First-principles data

Formula	Case	Theory	Remark	Result
RuAl(110) (clean surface)	surface Ru atom (bonded to 6 Al and 4 Ru, and to Al of the adsorbate; level with the adsorbate-free surface's top heavy atom) beside intact adsorbed AlMe2(OiPr), adsorption density 1.00 nm⁻²	r²SCAN ΔSCF on r²SCAN+rVV10 geometries	its lab check passed, but had no case like this; its calibration, in a metal, may not carry over; at best metastable, as a reacted form is lower	Ru 3d5/2 core-electron binding energy (CEBE) from E$_{F}$ on a scale anchored to one measured line 278.51 eV
interstitial H near the interface of Al2O3 on GaN(0001)	3.5 Å into the GaN from interface 2, the N face, (000-1), of GaN against Al2O3, bonded to 1 N at charge +1, bonded to 3 Ga at charge -1	TASK	one site in one model; the H stays a proton, with its electrons on the stack's own atoms; its depth differs with its charge; the same calculation in HSE06 missed its lab check	defect effective U parameter centered on charge state 0 -2.79 eV
oxygen vacancy in 10:1:1 amorphous In-Ga-Zn oxide (In:Ga:Zn cation ratio)	simulation cell of 177 atoms, sample ID 7	HSE06 (relaxed in HSE06)	a learned potential made the glass; not checked against measurements; the RPA puts such levels lower in energy	thermodynamic (+2/0) level measured downwards from the conduction band minimum, with the site optimized separately for each charge state -0.31 eV
gaseous Al(nPr)Cl	name: chloro(propyl)aluminium	ωB97X-D3(BJ)	-	Al partial atomic charge (Hirshfeld) 0.37 e; Hirshfeld charge on the propyl ligand -0.14 e; Cl partial atomic charge (Hirshfeld) -0.23 e; Hirshfeld spin density on Al 0.75; Hirshfeld spin population on the propyl ligand 0.17; Hirshfeld spin density on Cl 0.08